Calculated properties

Mo/Mo(211), single adatom by r2SCAN+rVV10 (remark: the slab's magnetism may be an artefact) → distance to the nearest Mo atom (at the easiest hop's saddle) 2.34 Å, height above the clean surface's outermost atom (at the easiest hop's saddle) 1.05 Å, Bader charge (at the easiest hop's saddle) -0.15 e, magnitude of its Hirshfeld spin moment (at the easiest hop's saddle) 0.06 μB